First-principles data

orthorhombic KNa<sub>5</sub>S<sub>6</sub> [Amm2], neutral Na vacancy defect (site 1 of 3), 36-atom cell, μ<sub>i</sub> = μ<sub>i</sub>(pure element) | DFT-LDA (remark: doubtful) | E<sub>f</sub> 2.48 eV
hexagonal NiSb | GGA-PBE | electronic DOS in a window of about ±0.4 eV centered on the Fermi energy 0.605 states/eV per atom
AlSb [F-43m], P substituting for Sb, 1 in 16 | HSE06@PBE | theoretical maximum gap around the Fermi energy 1.755 eV | theoretical energy gap between occupied and unoccupied states 1.755 eV [lab value: undoped AlSb (sphalerite, F-43m): band gap 1.58 eV (300 K, indirect)]
YAlO<sub>3</sub>, (11-20) thin film, approximately 11 Å thick, indexed in the unit cell of the ordered structure | HSE06@PBE | E<sub>vac</sub> − E<sub>CBM</sub> 2.11 eV
trigonal Ga<sub>6</sub>P<sub>5</sub>As [P3m1], neutral P vacancy defect (site 2 of 5), 36-atom cell, μ<sub>i</sub> = μ<sub>i</sub>(pure element) | MACE-MPA-0+D3(BJ) (machine-learned potential) | E<sub>f</sub> 2.69 eV
AgZn2 [P63/mmc], (10-10) surface, 13.1 Å film | r²SCAN | E<sub>vac</sub> − E<sub>F</sub> 4.32 eV
GeS, Sb substituting for Ge in a sheet, 25% Sb | SCAN | theoretical maximum gap around the Fermi energy 0.524 eV | theoretical energy gap between occupied and unoccupied states 0.000 eV
trigonal InAlSbAs [P3m1], substitutional Zn impurity at the In site (next to 3 As and 1 Sb), substitution level 1/9 | DFT-LDA | theoretical energy gap between occupied and unoccupied states 0.000 eV
Ni5Te8 [P-3m1], I substituting for Te (3-fold site), 12.5% I | GGA-PBE | lattice parameter a 7.855 Å | lattice parameter c 5.458 Å | volume change per atom 2.432 %
kesterite Cu<sub>2</sub>ZnSnS<sub>4</sub>, substitutional Al impurity at the Sn site, substitution level 1/4 | GGA-PBEsol | theoretical maximum gap around the Fermi energy 0.475 eV | theoretical energy gap between occupied and unoccupied states 0.000 eV
tetragonal Zn<sub>2</sub>BVAs<sub>4</sub> [I-4], substitutional Ge impurity at the B site, substitution level 1/4 | DFT-LDA (remark: doubtful: the moment doesn't fit the electron count, so bands are partly filled on this k-mesh) | theoretical energy gap between occupied and unoccupied states 0.000 eV
cubic Li<sub>3</sub>AgCl<sub>4</sub> [Pm-3m] | GGA-PBEsol | average high-frequency dielectric constant 3.662 | static refractive index n(0) averaged over directions 1.914 | birefringence (n<sub>e</sub> − n<sub>o</sub>) 0.000